DFT results

## Nb2MoAu in P4/mmm
DFT-HSE06 results
softest optical mode frequency at q = 0 (negative if unstable): 110.8 1/cm

## GaAgCl3Br in P1, No. 1, uniaxially strained by +2% along [100], zero transverse strain
r²SCAN+D3(BJ) results
calculated smallest valence-to-conduction band gap at the same k-point: 3.741 eV

## Pt2S3Te in P3m1, No. 156, -1.5% biaxial strain parallel to (0001)
rVV10 results
softest optical mode frequency at q = 0 (negative if unstable): 32.53 1/cm

## CdPb2O2Cl2 in C2/m, No. 12
DFT (LDA) results
ΔEf: -1.41 eV/atom

## B2 RuAl in Pm-3m, -1.5% uniaxial strain along [111]
DFT-PBEsol results
density of states N(E) averaged over approximately EF ± 0.2 eV: 0.764 states/eV per atom
mean magnitude of the group velocity on the Fermi surface: 5.739 10⁵ m/s
orientationally averaged unscreened plasma frequency: 7.943 eV
ωp (basal plane): 7.915 eV
Drude plasma energy ħω_p along the c axis: 7.998 eV
direction-averaged resistivity scaling figure of merit (ρ0λ): 5.497 10⁻¹⁶ Ω m²

## MgBaOS in P6_3mc, No. 186
DFT-PBEsol results
orientationally averaged effective hole mass (harmonic average): 2.940 m0
Hill-averaged shear modulus GH: 24.79 GPa
VRH Young's modulus: 65.17 GPa
C11: 93.13 GPa
C12: 47.78 GPa

## LiCsS in R-3m, No. 166
mBEEF results
me*: 0.60 m0

## Al3Ag2Sc in P6/mmm, No. 191, keeping the ScCu2Al3 lattice
DFT-r2SCAN results
average nearest-neighbour interatomic distance: 2.581 Å
mean Ag-site bond distance (CN = 6): 2.496 Å

## AlNiAuTi in F-43m, No. 216
DFT-r2SCAN results
density of states N(E) averaged over approximately EF ± 0.2 eV: 0.610 states/eV per atom
mean magnitude of the group velocity on the Fermi surface: 4.008 10⁵ m/s
orientationally averaged unscreened plasma frequency: 4.499 eV
direction-averaged resistivity scaling figure of merit (ρ0λ): 11.19 10⁻¹⁶ Ω m²

## AgMgSe2O6 in C2/m, No. 12, under uniaxial strain of -1.2% in the [100] direction
r²SCAN-L results
density of states N(E) averaged over approximately EF ± 0.2 eV: 0.272 states/eV per atom
energy difference ΔE with respect to the unstrained lattice: 0.384 meV atom⁻¹
uniaxial stress (tension positive): -0.305 GPa

## Si2N2O in Cmc21
B1WC results
calculated Eg: 6.50 eV

## WScO4 in Cmmm, No. 65
DFT-r2SCAN results
elastic Debye temperature θD: 538.9 K

## InGa2Al3As4Bi2 in Cm, No. 8
DFT-HSE06 results
V/N: 26.5 Å³ per atom

## PbSn3S8 in R-3, No. 148
r²SCAN+rVV10 results
V/N: 26.0 Å³ per atom

## AlBa2AsO6 in Fm-3m, No. 225
SevenNet-0 (machine-learned potential) results
ΔEf: -2.31 eV/atom

## ThSiSe in I4/mmm, No. 139, sheared by +3% between the [110] and [001] axes
DFT-r2SCAN results
remark: without LO-TO splitting
highest-frequency Γ mode without LO–TO splitting: 314 1/cm

## Mg3ZnO4 in C2/m
PBEsol on HSE06 bands with spin–orbit coupling results
direction-averaged μe at 300 K: 235.2 cm2/V·s
electron mobility (strain-plane average, 300 K): 240.4 cm2/V·s
cross-plane electron mobility (normal to the strained plane, 300 K): 224.8 cm2/V·s

## NaICl2 in R-3m, No. 166
RPA@r²SCAN results
ΔEf: -1.00 eV/atom

## IrNaCs2Cl6 in P-3m1, No. 164
DFT-PBEsol results
remark: without LO-TO splitting
highest-frequency Γ mode without LO–TO splitting: 315 1/cm

## Ga3C in R-3m, No. 166
RPA@r²SCAN results
remark: doubtful: it includes the strain energy of another functional's geometry
ΔEf: 0.44 eV/atom

## In2Ag3Au in Amm2, No. 38
DFT-HSE06 results
ΔEf: -0.09 eV/atom

## CoInF6 in R-3, No. 148
DFT-HSE06 results
magnetic moment per atom: 0.50 Bohr magnetons per atom

## ZnIn2Se4 (zinc indium selenide) in P-42m, No. 111
DFT-PBEsol results
ΔEf: -0.56 eV/atom

## PtLaSb in F-43m, No. 216
optB88-vdW results
V/N: 27.5 Å³ per atom

## CdSrSSe in R3m, No. 160
DFT-PBEsol results
ΔEf: -1.29 eV/atom

## AlIn3Sb4 in R3m, No. 160
DFT (LDA) results
remark: doubtful: it includes the strain energy of another functional's geometry
ΔEf: -0.08 eV/atom

## MoCu3As2 in P-4m2, No. 115
DFT-PBEsol results
ΔEf: 0.00 eV/atom

## AlAs (aluminum arsenide) in P4/nmm, No. 129
r²SCAN+rVV10 results
softest optical mode frequency at q = 0 (negative if unstable): 126.0 1/cm

## YRa2SbO6 in Fm-3m, No. 225
PET-MAD-S 1.6 (machine-learned potential) results
softest optical mode frequency at q = 0 (negative if unstable): 98.71 1/cm

## Sc3Pd2Ni in P4/mmm, -2% uniaxial strain along [110]
DFT-HSE06 results
softest optical mode frequency at q = 0 (negative if unstable): 73.84 1/cm

## Au3Pt2 in R-3m, No. 166, (0001) plane strained biaxially by +2%, remaining dimensions unchanged
DFT-HSE06 results
calculated Eg: 0.00 eV

## Ag2SrS2 in I4_1/amd, No. 141, uniaxially strained by +2% along [110], zero transverse strain
DFT-HSE06 results
average nearest-neighbour interatomic distance: 2.509 Å
shortest S–X distance (X in the first shell): 2.388 Å
longest S bond length in the first coordination shell: 2.388 Å